Computed values

compound  symmetry  experiment  theory  result
uvarovite (Ca<sub>3</sub>Cr<sub>2</sub>Si<sub>3</sub>O<sub>12</sub>)  -  density = 3.75 g/cm³ (uvarovite garnet)  r²SCAN+U  calculated density 3.84 g/cm3; energy above the convex hull of competing phases -31 meV/atom
O2 S3 Th3  I4/mmm  -  r²SCAN+rVV10  calculated density 8.32 g/cm3; energy above the convex hull of competing phases 143 meV/atom; cohesive energy of the solid 7.14 eV/atom; DOS(E<sub>F</sub>) 0.56 per eV per atom
B2 Ni1 Ti2  Cmmm  -  r2SCAN  calculated density 5.59 g/cm3; energy above the convex hull of competing phases 24 meV/atom; cohesive energy of the solid 6.09 eV/atom; DOS(E<sub>F</sub>) 0.55 per eV per atom
Ca3 Cu5 O8  P4/mmm  -  r²SCAN+U  calculated density 4.98 g/cm3
Co4 Ga5 Pt1  P4/m  -  r2SCAN  calculated density 10.47 g/cm3; energy above the convex hull of competing phases 50 meV/atom; cohesive energy of the solid 4.13 eV/atom; DOS(E<sub>F</sub>) 0.23 per eV per atom
Al3 B1 Ba2 S8  Pm  -  r2SCAN  calculated density 2.98 g/cm3; energy above the convex hull of competing phases 30 meV/atom; cohesive energy of the solid 4.74 eV/atom
O6 Ti1 W2  P4<sub>2</sub>/mnm  -  r²SCAN+U  calculated density 8.38 g/cm3; energy above the convex hull of competing phases 15 meV/atom
NdB3O6  C2/c  -  r2SCAN  calculated density 4.46 g/cm3; energy above the convex hull of competing phases -14 meV/atom
CdO  Fm-3m  density = 8.238 g/cm³ (cubic, 300 K, X-ray cell volume), cohesive energy = 3.2 eV per atom (rocksalt)  r²SCAN+rVV10  calculated density 8.28 g/cm3; energy above the convex hull of competing phases -347 meV/atom; cohesive energy of the solid 3.40 eV/atom
B6 Co1 Sc1 V1  Pmma  -  r2SCAN  calculated density 4.90 g/cm3; energy above the convex hull of competing phases 0 meV/atom; cohesive energy of the solid 6.31 eV/atom; DOS(E<sub>F</sub>) 0.36 per eV per atom
MgAl<sub>2</sub>S<sub>4</sub> (magnesium thioaluminate)  R-3m  -  rev-vdW-DF2  calculated density 2.37 g/cm3; energy above the convex hull of competing phases 42 meV/atom
Co1 Ni5 S4  C2  -  PBEsol  calculated density 6.27 g/cm3; energy above the convex hull of competing phases 25 meV/atom; DOS(E<sub>F</sub>) 0.47 per eV per atom
Li5Ag4Sb3  P31m  -  r2SCAN  calculated density 6.18 g/cm3; energy above the convex hull of competing phases 9 meV/atom; cohesive energy of the solid 2.66 eV/atom; DOS(E<sub>F</sub>) 0.01 per eV per atom
F5 Hg2 K1  P2<sub>1</sub>/c  -  r2SCAN  calculated density 7.61 g/cm3; energy above the convex hull of competing phases -12 meV/atom; cohesive energy of the solid 2.75 eV/atom
HgCd3Se8  R-3  -  r²SCAN+rVV10  calculated density 6.58 g/cm3; cohesive energy of the solid 2.56 eV/atom
La2O2(CO3)  Cmcm  -  r2SCAN  calculated density 5.33 g/cm3; energy above the convex hull of competing phases 22 meV/atom; cohesive energy of the solid 6.74 eV/atom